crystal  symmetry  case  method  remark  result
single Au atom on freestanding 1T-TiS<sub>2</sub> monolayer with two S vacancies at nearest sites on opposite faces  -  -  RPBE on r²SCAN+rVV10 geometries  the same calculation in r2SCAN+rVV10 missed its lab check; the empty opening is metastable  binding energy at the global-minimum site with respect to the free atom, positive if bound 2.39 eV; energy of the transition state for crossing the sheet, with the free atom as zero -0.90 eV; energy at the most stable site relative to an adatom on the pristine sheet -1.52 eV; energy at the through-sheet saddle point with respect to an adatom on the defect-free sheet -0.03 eV
one Bi atom on free-standing monolayer 1H-WSe2 with one W vacancy  -  -  r²SCAN+rVV10  this method missed its lab check  binding energy at the global-minimum site with respect to the free atom, positive if bound 3.05 eV; energy of the transition state for crossing the sheet, with the free atom as zero -0.64 eV; most favourable site energy per Bi atom relative to bulk Bi -0.51 eV; energy of the penetration transition state referenced to bulk Bi 1.91 eV; energy at the most stable site relative to an adatom on the pristine sheet -2.76 eV; energy at the through-sheet saddle point with respect to an adatom on the defect-free sheet -0.35 eV
Al  Fm-3m  H-O pair (interstitial H and interstitial O), 108-site supercell, 2.22 Å apart, sharing 2 host neighbours, H beside 4 Al, O beside 4 Al  r2SCAN  not checked against measurements  pair binding energy (positive when binding is favorable) 0.171 eV
Zr adatom on free-standing single-layer hexagonal BN with a four-atom vacancy (one N plus its three nearest neighbours) and 6 O-substituted rim atoms  -  -  RPBE on r²SCAN+rVV10 geometries  the same calculation in r2SCAN+rVV10 missed its lab check  binding energy at the global-minimum site with respect to the free atom, positive if bound 0.72 eV; energy at the most stable site relative to an adatom on the pristine sheet -0.26 eV
free-standing h-BN monolayer with one six-membered ring removed, plus one Zn adatom  -  -  r²SCAN+rVV10  this method missed its lab check  binding energy at the global-minimum site with respect to the free atom, positive if bound 2.47 eV; most favourable site energy per Zn atom relative to bulk Zn -0.78 eV; energy at the most stable site relative to an adatom on the pristine sheet -2.33 eV
single Sb atom on free-standing graphene with a C monovacancy  -  -  RPBE on r²SCAN+rVV10 geometries  the same calculation in r2SCAN+rVV10 missed its lab check  binding energy at the global-minimum site with respect to the free atom, positive if bound 4.42 eV; energy of the transition state for crossing the sheet, with the free atom as zero 1.32 eV; energy at the most stable site relative to an adatom on the pristine sheet -4.51 eV; energy at the through-sheet saddle point with respect to an adatom on the defect-free sheet 1.23 eV
single Ca atom on freestanding 1H-WS<sub>2</sub> monolayer with one S vacancy in the top S layer  -  -  RPBE on r²SCAN+rVV10 geometries  the same calculation in r2SCAN+rVV10 missed its lab check  binding energy at the global-minimum site with respect to the free atom, positive if bound 2.53 eV; energy of the transition state for crossing the sheet, with the free atom as zero 6.30 eV; energy at the most stable site relative to an adatom on the pristine sheet -2.28 eV; energy at the through-sheet saddle point with respect to an adatom on the defect-free sheet 6.55 eV
one Y adatom on free-standing graphene with a H-saturated four-atom hole (one C and its three neighbours removed), one H per each of 6 edge atoms  -  -  r²SCAN+rVV10  this method missed its lab check  binding energy at the global-minimum site with respect to the free atom, positive if bound 3.67 eV; energy of the transition state for crossing the sheet, with the free atom as zero -3.22 eV; most favourable site energy per Y atom relative to bulk Y 0.67 eV; energy of the penetration transition state referenced to bulk Y 1.11 eV; energy at the most stable site relative to an adatom on the pristine sheet -1.92 eV; energy at the through-sheet saddle point with respect to an adatom on the defect-free sheet -1.47 eV